First-principles data

titanium tantalum silicide (Ti3TaSi8) (space group #8), +2.4% uniaxial strain along [010] by PBEsol -> lattice constant a 6.979 Å, lattice constant b 7.327 Å, lattice constant c 6.905 Å, density 5.339 g/cm³, mean distance to the nearest neighbour 2.508 Å, shortest distance from Ta to its first shell of neighbours 2.608 Å